First-principles data

r2SCAN+rVV10 run on MgHgCd2S4 (I-42m) finished: net magnetic moment μ = 0.00 μ_B/atom
HSE06 hybrid DFT run on FeGd3O6 (No. 36) (remark: the magnetic order is undecided) finished: net magnetic moment μ = 0.90 μ_B/atom
r2SCAN meta-GGA run on TiS (P-6m2) finished: net magnetic moment μ = 0.00 μ_B/atom
r2SCAN+rVV10 run on CaAuSb (P63/mmc) finished: net magnetic moment μ = 0.00 μ_B/atom
r2SCAN meta-GGA run on Y15C19 (No. 128) finished: net magnetic moment μ = 0.00 μ_B/atom
r2SCAN meta-GGA run on Zn5Rh6Cr (No. 65) finished: net magnetic moment μ = 0.20 μ_B/atom
r2SCAN meta-GGA run on Bi2Ti2CaO (No. 123) finished: net magnetic moment μ = 0.00 μ_B/atom
r2SCAN meta-GGA run on Sc6Sb5Se (No. 12) finished: net magnetic moment μ = 0.00 μ_B/atom
r2SCAN+U run on WSi2O6 (No. 15) (remark: the magnetic order is undecided) finished: net magnetic moment μ = 0.22 μ_B/atom
rev-vdW-DF2 run on GeTe2 (No. 72) finished: net magnetic moment μ = 0.00 μ_B/atom
r2SCAN meta-GGA run on Sc2Sb (No. 129) (remark: the magnetic order is undecided) finished: net magnetic moment μ = 0.14 μ_B/atom
r2SCAN meta-GGA run on Al9Rh3Y2 (No. 63) finished: net magnetic moment μ = 0.00 μ_B/atom
r2SCAN meta-GGA run on half-Heusler BiPtCe finished: net magnetic moment μ = 0.00 μ_B/atom
r2SCAN meta-GGA run on NbErSi (No. 129) (remark: 4f moments left out) finished: net magnetic moment μ = 0.22 μ_B/atom
r2SCAN meta-GGA run on In3Ir2Hf3 (No. 189) finished: net magnetic moment μ = 0.00 μ_B/atom
HSE06 hybrid DFT run on orthorhombic ZnSiN2 finished: net magnetic moment μ = 0.00 μ_B/atom
r2SCAN meta-GGA run on Ti4AlGe6Si (I-4m2) finished: net magnetic moment μ = 0.00 μ_B/atom
r2SCAN+rVV10 run on BaCaSi (Pnma) finished: net magnetic moment μ = 0.00 μ_B/atom
r2SCAN meta-GGA run on Nb2Zr2C3 (No. 166) finished: net magnetic moment μ = 0.00 μ_B/atom
r2SCAN meta-GGA run on GaFe14Si (No. 123) finished: net magnetic moment μ = 2.31 μ_B/atom
r2SCAN+rVV10 run on NiGa2 (I4/mmm) finished: net magnetic moment μ = 0.00 μ_B/atom
r2SCAN meta-GGA run on SnTi5 (No. 65) finished: net magnetic moment μ = 0.00 μ_B/atom
HSEsol run on double perovskite CdSr2TeO6 finished: net magnetic moment μ = 0.00 μ_B/atom
r2SCANh run on VBa2O4 (No. 14) (remark: the magnetic order is undecided) finished: net magnetic moment μ = 0.14 μ_B/atom